Calculated properties

Task: estimate the DFT (r2SCAN) result for Ag2Ga2SSe3 in C2.
Answer: cell volume per atom 23.9 Å^3/atom